Calculated properties

Within r2SCAN+rVV10, the etch step (*Si)3SiF + CF2(g) → (*Si)2SiF-CF2-*Si (CF2 inserting into the Si-Si back bond) on Si(111) with one F bonded to every outermost Si atom (1.15 nm^2 surface supercell) (remark: this method missed its lab check on barriers) is found to have an activation barrier (from the adsorbed state) of 0.18 eV, a transition-state energy (relative to the separated reactants) of -0.05 eV, a reverse barrier of 1.16 eV and an overall barrier (largest rise from any state to a later one) of 0.18 eV.

The etch step (*O)3Si(CH3) + HF(g) + HF(g) → (*O)2SiF(CH3) + *OH + HF(g) (HF breaking the Si-O back bond, with a second HF as the proton's relay) on a-SiO2 surface at a coverage of 4.1 Si-CH3 nm⁻² (reacting Si initially has nearest neighbors O at 1.61, 1.64 and 1.66 Å and C at 1.84 Å and loses its bond to the one at 1.66 Å, 1.45 nm² cell) was studied in rev-vdW-DF2//r2SCAN+rVV10 (remark: r2SCAN+rVV10 missed its lab check on barriers; may include the release of crowding strain; one patch of a glass that a learned potential made; one site of one small amorphous model), where its activation barrier (from the adsorbed state) equals 0.99 eV, its transition-state energy (relative to the separated reactants) equals 0.08 eV and its reverse barrier (from the adsorbed products) equals 2.02 eV.